monoclinic Al2GaInO6 (Cm) by TPSS (remark: doubtful: it includes the strain energy of another functional's geometry) -> enthalpy of mixing ΔH_mix from the Cm end members GaAlO3 and InAlO3 -24.16 meV/atom